First-principles data

We ran LAK on r2SCAN geometries on diamond:Bi (Fd-3m host, 3.12% Bi occupancy of the C sites, 5.5×10²¹ dopants per cm³) (periodically doped with neutral impurities, r2SCAN cell parameters from before doping, excluding SOC) (remark: not checked against measurements; its carriers are neither clearly free nor bound) and found that its mean energy of the Bi s level in the conduction band (above the valence band edge) is 4.20 eV, its bottom of the Bi s level in the conduction band (above the valence band edge) is 3.82 eV, its top of the Bi s level in the conduction band (above the valence band edge) is 4.53 eV, its filling of the Bi s level in the conduction band is 35 % and its share on Bi of the Bi s level in the conduction band is 36 %.